Calculated properties

Q: What does PBE+D4 give for Te substituting for Br in SiPBr (Ima2) (1 in 10) (remark: doubtful: it includes the strain energy of another functional's geometry)?
A: The substitution energy E_sub is 1.2 eV.

Task: estimate the optB88-vdW result for Ge at the B position (GeB) in InBP₂ (P-4m2) (1-in-8 replacement) (remark: doubtful: it includes the strain energy of another functional's geometry).
Answer: substitution energy E_sub 0.1 eV